DFT results

- InAlGaAs2P in Cm: PET-OMAD-S (machine-learned potential) isotropic shear modulus μ (Hill approximation) 32.49 GPa, Young's modulus E in the Hill approximation 83.48 GPa, highest zone-center phonon frequency of the computed cell 368.4 cm^-1, alloy formation enthalpy from the P3m1 parent compounds InAl2As2P and InGa2As2P 1.906 meV per atom, polycrystalline Poisson's ratio ν (Hill average) 0.285, estimated Vickers hardness (empirical correlation) 4.905 GPa
- SrCa3As2 in Immm: DFT (r2SCAN) highest zone-center phonon frequency of the computed cell 231.4 cm^-1, alloy formation enthalpy from the I4/mmm parent compounds Sr2As and Ca2As 60.51 meV per atom
- Hf2GaAl3 in R-3m: v2-sregTM density of states within about 0.2 eV of the Fermi energy 0.338 states/eV per atom
- LuCoSi in P4/nmm: PET-OMat-S (machine-learned potential) mean atomic volume 16.5 A^3/atom